At the GW (G0W0 from r2SCAN) level, GeBi2Sb2Se7 [P-3m1] shows a theoretical E_g (direct) of 0.508 eV.
According to HSE06, Al3BN4 [P-6m2] has a theoretical band-gap energy of 3.49 eV.
According to MS1, intermetallic La3Cu4Sn4 [I-43m] has a theoretical band-gap energy of 0.00 eV.
At the r²SCAN level, InB3SbAs3 [P1] shows a bulk modulus B_0 of 95 GPa.